With LAK on r2SCAN geometries, we obtain for an O atom (neighbours Ga at 1.84 Å (which has 4 O), Ga at 1.95 Å (4 O), Ga at 2.06 Å (5 O); 3.09 Å from the defect) at an O vacancy holding one H (charge 0; as H on metal; the missing O was bonded to 3 Ga; nearest metals Ga at 1.6 Å, Ga at 2.0 Å, Ga at 2.1 Å, Ga at 3.3 Å and Ga at 3.4 Å) in amorphous form of Ga2O3 (remark: not checked against measurements; a learned potential made the glass; this form is never the stable one in HSE06) an A_iso(¹⁷O) of -55.8 MHz, a ¹⁷O hyperfine principal value (smallest in magnitude) of -47.9 MHz, a principal ¹⁷O hyperfine coupling constant of intermediate magnitude of -48.1 MHz and a principal value of A(¹⁷O) with the largest magnitude of -71.3 MHz.